First-principles data

When an O atom (bonded to 1 In, 1 Ga and 1 Zn; 3.53 Å from the defect) at an O vacancy holding one H (charge +1; as H on metal; the missing O was bonded to 1 In, 1 Ga and 1 Zn; nearest metals In at 2.0 Å, Zn at 2.0 Å, Ga at 3.4 Å, In at 3.6 Å and Zn at 4.1 Å) in low-density a-InGaZnO4 (ρ = 4.75 g/cm³) is calculated with LAK on r2SCAN geometries (remark: such values missed their lab check; a learned potential made the glass), the electric quadrupole coupling constant C_Q of the O-17 nucleus is 4.92 MHz.
We ran DFT-PBEsol on a 5-atom Cu cluster on α-cristobalite SiO2(101) with 4.9 single silanols per nm² (unreacted with the surface) (remark: the same calculation in r2SCAN+rVV10 missed its lab check; may include a change of the surface itself; the flat form isn't level) and found that its energy of the heaped or upright form less the flat-lying form is 0.13 eV.